CuAu-ordered GaAlAs$_{2}$ (P$\bar{4}$m2), arsenic on the gallium site (AsGa)
functional: DFT-HSE06
transition level above valence band (+2/+1): 0.53 eV
transition level below conduction band (+2/+1): 1.31 eV
transition level above valence band (+1/0): 0.92 eV
transition level below conduction band (+1/0): 0.92 eV

Ba$_{3}$Ca$_{2}$Si$_{2}$N$_{6}$ (C2/c), silicon vacancy (VSi)
functional: DFT-HSE06
transition level above valence band (+4/+2): 0.07 eV
transition level below conduction band (+4/+2): 2.57 eV
transition level above valence band (+2/+1): 1.57 eV
transition level below conduction band (+2/+1): 1.06 eV
transition level above valence band (-1/-2): 2.08 eV
transition level below conduction band (-1/-2): 0.55 eV

Mg$_{2}$CdSe$_{3}$ (Cc), fluorine atom occupying a selenium lattice site (FSe), crystallographic site 4a located at 0.37, 0.09, 0.12
functional: r2SCAN+rVV10 with HSE06 band edges
remark: further charges may be stable
transition level above valence band (+1/-1): 2.09 eV
transition level below conduction band (+1/-1): 0.80 eV

chalcopyrite cadmium germanium arsenide, promethium atom occupying a cadmium lattice site (PmCd)
functional: r2SCAN+rVV10 with HSE06 band edges
remark: 4f levels left out
transition level above valence band (+1/0): 0.52 eV
transition level below conduction band (+1/0): 0.00 eV

Cu2In2SeS3 (C2), Cu vacancy
functional: DFT-HSE06
transition level above valence band (0/-1): 0.05 eV
transition level below conduction band (0/-1): 1.04 eV

Ba5Ta4O15 (P-3m1), C on O's site, site 3e at 0.5 0 0
functional: r2SCAN with HSE06 band edges
remark: further charges may be stable
transition level above valence band (+4/+2): 2.01 eV
transition level below conduction band (+4/+2): 2.52 eV
transition level above valence band (+2/0): 2.06 eV
transition level below conduction band (+2/0): 2.46 eV
transition level above valence band (0/-1): 2.62 eV
transition level below conduction band (0/-1): 1.91 eV

lutetium niobate (P2/c), hydrogen in an interstitial position (H$_{\mathrm{i}}$)
functional: r2SCAN with HSE06 band edges
transition level above valence band (+1/-1): 3.90 eV
transition level below conduction band (+1/-1): 1.07 eV

La$_{3}$AgO$_{6}$ (P2/m), lanthanum interstitial (La$_{\mathrm{i}}$)
functional: DFT-HSE06
remark: further charges may be stable
transition level above valence band (+3/+2): 1.04 eV
transition level below conduction band (+3/+2): 1.42 eV
transition level above valence band (+2/+1): 1.54 eV
transition level below conduction band (+2/+1): 0.92 eV

KGeH3 (P21/m), interstitial K
functional: r2SCAN with HSE06 band edges
transition level above valence band (+1/0): 2.93 eV
transition level below conduction band (+1/0): 0.18 eV

chalcopyrite magnesium germanium arsenide, magnesium vacancy (VMg)
functional: r2SCAN with HSE06 band edges
transition level above valence band (+2/+1): 0.17 eV
transition level below conduction band (+2/+1): 1.34 eV
transition level above valence band (-1/-2): 0.38 eV
transition level below conduction band (-1/-2): 1.13 eV

Sr$_{2}$TiO$_{3}$F$_{2}$ (P4/nmm), titanium vacancy (VTi)
functional: r2SCAN with HSE06 band edges
transition level above valence band (-1/-2): 1.61 eV
transition level below conduction band (-1/-2): 2.35 eV
transition level above valence band (-2/-3): 2.13 eV
transition level below conduction band (-2/-3): 1.83 eV
transition level above valence band (-3/-4): 3.00 eV
transition level below conduction band (-3/-4): 0.96 eV

TeSe (P1), antimony atom occupying a selenium lattice site (SbSe), crystallographic site 1a located at 0.73, 0.77, 0.84
functional: DD-RSH-CAM
transition level above valence band (0/-1): 0.00 eV
transition level below conduction band (0/-1): 0.89 eV

c-indium oxide, hafnium–carbon defect pair (HfIn–CO)
functional: DFT-r2SCAN
remark: the host may rearrange around C_O–Hf_In(+5); C_O–Hf_In(+5) may not be converged; C_O–Hf_In(+2) has rearranged away from the named sites
transition level above valence band (+5/+2): 1.13 eV

CaTiTeO$_{6}$ (P312), calcium vacancy (VCa)
functional: r2SCAN with HSE06 band edges
remark: further charges may be stable
transition level above valence band (+2/-2): 1.44 eV
transition level below conduction band (+2/-2): 2.85 eV

HgCd$_{3}$Se$_{4}$ (Pmn2$_{1}$), fluorine atom occupying a selenium lattice site (FSe), crystallographic site 4b, atomic coordinates (0.25, 0.67, 0.63)
functional: DFT-HSE06
transition level above valence band (+1/0): 1.14 eV
transition level below conduction band (+1/0): 0.00 eV

Li4Ca(BO3)2 (Pnnm), Si on B's site
functional: DFT-HSE06
transition level above valence band (+1/0): 3.57 eV
transition level below conduction band (+1/0): 3.11 eV
transition level above valence band (0/-1): 4.25 eV
transition level below conduction band (0/-1): 2.43 eV

K$_{3}$AlAs$_{2}$ (P$\bar{1}$), potassium interstitial (K$_{\mathrm{i}}$)
functional: r2SCAN+rVV10 with HSE06 band edges
transition level above valence band (+1/0): 1.09 eV
transition level below conduction band (+1/0): 0.07 eV

spinel zinc gallate (Fd$\bar{3}$m), chlorine atom occupying an oxygen lattice site (ClO)
functional: DFT-HSE06
transition level above valence band (+1/0): 4.37 eV
transition level below conduction band (+1/0): 0.03 eV

Al$_{4}$Sb$_{3}$As (P$\bar{4}$3m), silicon atom occupying an aluminum lattice site (SiAl)
functional: r2SCAN+rVV10 with HSE06 band edges
transition level above valence band (+1/0): 1.40 eV
transition level below conduction band (+1/0): 0.02 eV

BaY$_{4}$Si$_{5}$O$_{17}$ (P2$_{1}$/m), yttrium on the barium site (YBa)
functional: DFT-HSE06
transition level above valence band (+1/0): 5.84 eV
transition level below conduction band (+1/0): 0.81 eV

indium(III) bromide (R$\bar{3}$), tin atom occupying an indium lattice site (SnIn)
functional: DFT-HSE06
transition level above valence band (+1/0): 2.23 eV
transition level below conduction band (+1/0): 1.58 eV
transition level above valence band (0/-1): 2.44 eV
transition level below conduction band (0/-1): 1.36 eV

MgSiAsP (Cc), phosphorus vacancy (VP)
functional: r2SCAN with HSE06 band edges
remark: further charges may be stable
transition level above valence band (+3/+1): 0.16 eV
transition level below conduction band (+3/+1): 1.70 eV
transition level above valence band (+1/0): 0.94 eV
transition level below conduction band (+1/0): 0.92 eV
transition level above valence band (0/-1): 1.26 eV
transition level below conduction band (0/-1): 0.60 eV

4H-SiC (P63mc), Sc on Si's site next to Sc on Si's site
functional: DFT-HSE06
remark: at or just beyond a band edge in HSE06
transition level above valence band (+1/0): -0.01 eV
transition level below conduction band (+1/0): 3.15 eV

NaPr(SeO$_{4}$)$_{2}$ (P$\bar{1}$), fluorine atom occupying an oxygen lattice site (FO), 2i site at (0.44, 0.41, 0.18)
functional: DFT-HSE06
remark: 4f levels left out
transition level above valence band (+1/-1): 2.86 eV
transition level below conduction band (+1/-1): 2.92 eV